Simulation summary

Compound; Space group; Case; Theory; Remark; Result; experiment
C15 HfZn2; -; shear strain of +4.5% between the [001] and [110] directions; PBEsol; -; "avg. NN distance rNN 2.667 Å; minimum distance from Zn to its nearest neighbors 2.516 Å; maximum first-shell Zn–neighbour separation r_max 2.597 Å"; -
NbMoSe3Te; No. 156; +2% biaxial strain in (0001), no Poisson relaxation; r²SCAN+D3(BJ); -; "avg. NN distance rNN 2.613 Å; minimum distance from Te to its nearest neighbors 2.790 Å; maximum first-shell Te–neighbour separation r_max 2.790 Å"; -
Li3Ga2; No. 166; -; r²SCAN; doubtful; "avg. NN distance rNN 2.640 Å; lattice parameter a 4.312 Å; average distance from the Ga site to its 14 nearest neighbors 2.848 Å"; a = 4.367, c = 13.896 Å (Al2Li3 type)
TiW; No. 65; +1.6% biaxial strain in (010), no Poisson relaxation; PBE; -; "avg. NN distance rNN 2.785 Å; minimum distance from W to its nearest neighbors 2.785 Å; maximum first-shell W–neighbour separation r_max 2.792 Å"; -